Simulation summary

AgGe2P3 (space group Cc) / revM11 (remark: doubtful) / theoretical band gap 4.33 eV
monoclinic HfSn2PtS8 (space group P2/m), with the lattice vectors of HfSn2PtSe8 / LDA / theoretical band gap 0.64 eV
ZrTiPd2Si2 (space group I-4) / r²SCAN / volume 18.2 Å³/atom
MnPt6Ni (space group P4/mmm) / HISS / theoretical band gap 0.00 eV
rhombohedral Nb6Fe7 (space group R-3m), at 4 gigapascals / PET-OMat-S (machine-learned potential) / volume 13.8 Å³/atom
monoclinic Hg3BiI3 (space group Pm), uniaxial [010] strain of -4.5%, laterally clamped / r²SCAN / energy relative to the unstrained cell 7.973 meV/atom / uniaxial stress, positive in tension -1.418 GPa
rhombohedral KBa2O6I (space group R-3), uniaxial strain ε = -0.8% along [11-20] / r²SCAN (remark: doubtful: the cells may differ in a second way, such as a distortion that only some of them made, so their differences needn't come from the stated change) / hole mass (harmonic mean over directions) 2.388 m_e / energy relative to the unstrained cell -0.014 meV/atom / uniaxial stress, positive in tension 0.045 GPa
RbInBiH (space group R3m) / GGA-PBEsol / volume 31.3 Å³/atom